Calculated properties

* trigonal Ta2Nb3VN6 [P3m1, No. 156], ordered, space group P3m1, 5% unlike pairs: BLYP (remark: doubtful: it includes the strain energy of another functional's geometry) E − E(P3m1 order, 10% unlike pairs) 0.945 meV per atom